CdZnTe2 [P3m1] (+1.5% biaxial strain in the (0001) plane, other dimensions held) was studied in PBE+D3(BJ), where its average electron effective mass equals 0.07 mₑ. Hf3Te4 [R-3m] (+0.75% biaxial strain in the (0001) plane) was studied in rev-vdW-DF2, where its D(E) averaged from about 0.2 eV below to about 0.2 eV above EF equals 0.764 states/eV per atom. GaP2Rb3 [C2/c, monoclinic] (using the K3GaP2 cell parameters) was studied in PBE0@PBE, where its calculated energy band gap equals 2.51 eV. Within PBE+D3(BJ), ordered In0.5Ga0.5Se [P-3m1, trigonal] (ε_biax = -1.2% in the (0001) plane) is found to have a volume per atom of 26.5 A^3/atom. Within DFT-LDA, F6MgSi [P4/mmm, tetragonal] is found to have a hole effective mass (harmonic mean over directions) of 2.370 mₑ. Within SevenNet-l3i5 (machine-learned potential), PbCd2S3 [Cc] (-2.4% uniaxial strain along [010]) is found to have a volume per atom of 29.0 A^3/atom. Within DFT (r2SCAN), O3S3W2 [Cmmm, orthorhombic] is found to have a D(E) averaged from about 0.2 eV below to about 0.2 eV above EF of 0.266 states/eV per atom. Within DFT (PBEsol), Hf3O10Sr4 [I4/mmm, tetragonal] (remark: doubtful: it includes the strain energy of another functional's geometry) is found to have an enthalpy of formation of -3.39 eV/atom. Within PBE+D3(BJ), ReSTe [P-3m1, trigonal] is found to have a density ρ of 9.666 g cm⁻³, a mean NN distance of 2.500 Å, a unit-cell parameter a of 3.212 Å, a c lattice constant of 13.30 Å and an average distance from the Re site to its 6 nearest neighbors of 2.573 Å. Al2As3Ga [I-4m2, tetragonal] ([001] axis strained uniaxially by +2%) was studied in TASK, where its calculated direct gap Eg,dir equals 2.395 eV. Within DFT (PBEsol), LaNaO6Ta2 [P4/mmm, tetragonal] (ε_biax = -1% in the (110) plane) is found to have a unit-cell parameter a of 4.005 Å, a c lattice constant of 7.890 Å, a density ρ of 8.135 g cm⁻³, a mean NN distance of 2.141 Å, a minimum first-shell distance around Na of 2.803 Å and a longest center-to-vertex distance in the Na coordination polyhedron of 2.888 Å. CuO4Y2 [I4/mmm, tetragonal] (using the Y2AgO4 cell parameters) was studied in DFT-LDA (remark: doubtful), where its D(E) averaged from about 0.2 eV below to about 0.2 eV above EF equals 0.176 states/eV per atom. O2Si [C2/c, monoclinic] was studied in DFT (PBEsol), where its average electron effective mass equals 0.53 mₑ. As measured, O2Si (amorphous) has an electron mass of 0.5 m_e (film, tunnelling effective mass, thermally grown thin oxide, Fowler-Nordheim tunnelling). ordered Ge0.5Si0.5O2 [P2_1/c, monoclinic] ([001] axis strained uniaxially by +0.75%) was studied in HSE06@PBE, where its calculated energy band gap equals 5.06 eV. Within DFT-LDA, BiC2V [P6_3mc, hexagonal] (ε_biax = -2.4% in the (0001) plane) is found to have an E_strained − E_unstrained of 19.83 meV/atom and an average in-plane stress (σxx + σyy)/2 (tensile > 0) of -8.238 GPa. Cu3Au-type Cu3Pt (under an applied pressure of 2.5 GPa) was studied in DFT (PBE), where its volume per atom equals 12.8 A^3/atom.